Calculated properties

GaAlBP3 (P3m1), at 8 GPa by PET-MAD-S 1.6 (machine-learned potential) -> volume per atom 16.2 Å^3/atom